At the DFT-r2SCAN level, Sc at the Σ5 (001) twist grain boundary in bcc Mo (solute coverage of one atom per 0.99 nm²) (remark: not checked against measurements) shows a FS segregation energy with the solute staying at the site exposed by cleavage, substitutional site in bulk Mo as zero (negative = bound) of -1.46 eV.